First-principles data

Si solute atom in the [001]-tilt Σ5 (310) symmetric grain boundary of bcc Ta, substituted for the most compressed Ta atom, one solute atom per 1.04 nm² of grain boundary
functional: r2SCAN
remark: this method missed its lab check
segregation energy from a substitutional site in bulk Ta (negative if bound): -0.69 eV